Calculated properties

DFT-r2SCAN run on amorphous In-Ga-Zn oxide (In:Ga:Zn = 1:3:6), O atom (bonded to 1 In, 2 Ga and 1 Zn at 1.90 to 2.18 Å), defect-free, quenched sample 5 (remark: such values missed their lab check; a learned potential made the glass) finished: NQCC C_Q for ¹⁷O = -1.93 MHz, EFG asymmetry parameter η = 0.57